TaWS2Te2 (Cm), sheet, 1 layer | r2SCAN+D3(BJ) | average nearest-neighbor distance ⟨dNN⟩ 2.530 Å | geometric thickness (center to center of the outermost atoms) 3.367 Å | cell parameter a 3.442 Å | unit cell dimension b 5.974 Å
double perovskite cesium silver antimony chloride, V_Cs× defect, 30 atoms per supercell | DFT (PBE) | mean radial shift ⟨Δr⟩ of the defect's first neighbours (negative if inward) 0.054 Å | largest displacement of a host atom 0.131 Å
Cs2KRbS6 (Cm), (010) surface, 15.3 Å film | DFT-LDA (remark: doubtful: it includes the strain energy of another functional's geometry) | surface energy 0.31 J/m^2
MgAg6Cl8 (I4/mmm, tetragonal), Se_Cl defect (6-fold site), 1/16 substitution | DFT (PBEsol) | cell parameter a 7.655 Å | lattice parameter c 10.89 Å | ⟨dNN⟩ (dopant site, 6-fold coordination) 2.655 Å | ΔV/V (per-atom volumes) 0.000 %
zinc blende cadmium sulphide(110), thickness t = 18.6 Å | DFT (PBE) | EA 4.57 eV [experimental value: CdS (P63mc): electron affinity = 4.5 eV (approximate value)]
NiCu, (100)-oriented film, approximately 8 Å thick, {111} in cubic notation, with palladium replacing the outermost copper | DFT (PBEsol) | WF 5.29 eV
CdHgSeTe (P3m1) | SevenNet-0 (machine-learned potential) | volume 33.7 Å³ per atom
Ga3Al4P7 (R3m, rhombohedral), Ga_Al× defect (site 2 of 4), vs. pure elements, 42 atoms/cell | r2SCAN meta-GGA (remark: doubtful: it includes the strain energy of another functional's geometry) | energy of formation 0.44 eV